Simulation summary

At the r2SCAN+rVV10 level, CoS [P4/nmm] (using the FeS cell parameters) shows a magnetic moment of 0.25 μB per atom.
According to DFT-PBE, a sheet of In2SeS has a computed minimum direct band gap of 1.950 eV.
At the DFT-PBE level, Zr₂Hf₃N₅ [R3̄m] (-0.5% biaxial strain parallel to (0001)) shows a unit cell dimension a of 3.206 Å, a cell parameter along the c axis of 39.75 Å, a density ρ of 11.09 g/cm^3, an average nearest-neighbor distance ⟨dNN⟩ of 2.256 Å, a d_min(Hf–first shell) of 2.231 Å and a d_max from Hf to its first coordination shell of 2.280 Å.
At the DFT-PBE level, Zr₂BiKO₆ [Amm2] shows an effective mass of electrons of 1.00 m₀.